Crystal & Symmetry & Case & experimental value & Method & Result \\
\hline
ordered CsI0.75Br0.25 & Im-3m & - & - & GGA-PBE & average electron effective mass 0.31 m0 \\
chalcopyrite cadmium tin phosphide(110) surface & I-42d & 8.3 Å film & CdSnP2 (chalcopyrite, I-42d): electron affinity = 4.41 eV & WC & EA 4.3 eV \\